Calculated properties

Calculations on MoTiCS (P-6m2, #187) with PET-OMat-S (machine-learned potential) yield an average volume per atom of 12.6 Å³/atom. Calculations on Zn<sub>4</sub>CdS<sub>4</sub>Te (R3m, #160) with DFT (PBE) yield an average volume per atom of 23.1 Å³/atom.